| crystal | space group | system | functional | remark | result |
|---|---|---|---|---|---|
| MgHg2CdTe4 | I-4 | - | HSE06 | - | heat of formation -0.5 eV atom⁻¹ |
| CuAl3P2Te2 | P-4m2 | - | r²SCAN | - | crystallographic density D_x 4.05 g cm⁻³; E_compound − E_competing phases 39 meV per atom; cohesive energy of the solid 3.80 eV atom⁻¹ |
| CuNa2P | No. 63 | - | r²SCAN+rVV10 | without LO-TO splitting | highest optical phonon frequency at Γ 378 cm-1 |
| Zr3In2Te6 | No. 12 | temperature: 300, mass of: In, mass: 12.0 | Boltzmann equation in r²SCAN, with In's mass set to 12 | without scattering by electrons; metallic, and in good metals electrons carry most of the heat; the lattice part leaves out scattering by electrons, so may be too high | directionally averaged κ_L at room temperature from the r2SCAN phonon BTE with one element's mass altered 0.95 W m⁻¹ K⁻¹; largest principal value of the r2SCAN BTE lattice thermal conductivity tensor at room temperature with the mass of one element artificially altered 1.22 W m⁻¹ K⁻¹; κ_lat along the lowest-conductivity axis (T = 300 K, BTE, r²SCAN, mass of one atomic species changed) 0.52 W m⁻¹ K⁻¹; ratio of κ_ph along the most conductive direction to that along the least conductive at room temperature with one element assigned a different mass (Boltzmann transport, r²SCAN meta-GGA) 2.37; r2SCAN BTE isotope-pure κ_ph at room temperature, averaged over directions, with one element assigned a different mass 0.95 W m⁻¹ K⁻¹; lattice thermal conductivity along the a axis at room temperature from the Boltzmann transport equation in r2SCAN with the atomic mass of one element changed 1.22 W m⁻¹ K⁻¹ |